Calculated properties

Q: What does HSE06 on r²SCAN geometries give for a Zn atom (bonded to 4 O at 1.94 to 2.03 Å) in InGaZnO4 in a low-density amorphous state at 5.24 g/cm³ (quenched, defect-free, sample ID 2) (remark: such values missed their lab check; a learned potential made the glass)?
A: The ⁶⁷Zn quadrupole coupling constant (C_Q) is 38.5 MHz.

Task: estimate the r²SCAN with semicore states result for a Zn atom (bonded to 4 O at 1.98 to 2.08 Å) in amorphous mixed oxide of indium, gallium and zinc in the atomic proportions 1:1:4 (quenched, defect-free, sample ID 1) (remark: such values missed their lab check; a learned potential made the glass).
Answer: ⁶⁷Zn quadrupole coupling constant (C_Q) 38.6 MHz

Q: What does LAK on r²SCAN geometries give for a Zn atom (bonded to 4 O; 3.14 Å from the defect) at interstitial H (charge +1; as a hydroxyl; nearest metals Ga at 2.4 Å, Ga at 2.6 Å, In at 2.8 Å, Zn at 3.1 Å and In at 3.3 Å) in amorphous mixed oxide of indium, gallium and zinc in the atomic proportions 1:1:2 (remark: such values missed their lab check; a learned potential made the glass)?
A: The ⁶⁷Zn quadrupole coupling constant (C_Q) is -24.9 MHz.

Q: What does HSE06 on r²SCAN geometries give for a Zn atom (bonded to 4 O; 3.44 Å from the defect) at an O vacancy (charge +2; the missing O was bonded to 2 In and 1 Ga; nearest metals In at 2.2 Å, Ga at 2.5 Å, Zn at 3.2 Å, Zn at 3.3 Å and In at 3.3 Å) in amorphous mixed oxide of indium, gallium and zinc in the atomic proportions 5:1:6 (remark: such values missed their lab check; a learned potential made the glass; includes a lasting rearrangement of the glass)?
A: The ⁶⁷Zn quadrupole coupling constant (C_Q) is -20.8 MHz.

Task: estimate the HSE06 on r²SCAN geometries result for a Zn atom (bonded to 3 O; to 4 O without the defect; 2.39 Å from the defect) at an O vacancy holding one H (charge +1; as H on metal; the missing O was bonded to 4 Zn; nearest metals Zn at 1.7 Å, Zn at 2.0 Å, Zn at 2.4 Å, Zn at 2.6 Å and Zn at 3.4 Å) in amorphous indium-zinc oxide (1:3 In:Zn) (remark: such values missed their lab check; a learned potential made the glass; includes a lasting rearrangement of the glass).
Answer: ⁶⁷Zn quadrupole coupling constant (C_Q) 50.5 MHz